DFT results

* trigonal Ga6P5Sb (P3m1, no. 156), Zn_Ga (site 3 of 6), substitution level 1/18: hybrid DFT (HSE06) substitution energy 0.50 eV